DFT results

TlAgHg2Cl6 (C2/c) | r²SCAN+rVV10 | mean Bader basin volume V_Bader of Tl 30.1 Å^3 | mean Bader basin volume V_Bader of Ag 19.4 Å^3 | mean Bader basin volume V_Bader of Hg 22.8 Å^3 | mean Bader basin volume V_Bader of Cl 28.9 Å^3
InCrF4 (C2/m) | r²SCAN+U+rVV10 | mean Bader basin volume V_Bader of In 29.9 Å^3 | mean Bader basin volume V_Bader of Cr 7.6 Å^3 | mean Bader basin volume V_Bader of F 14.5 Å^3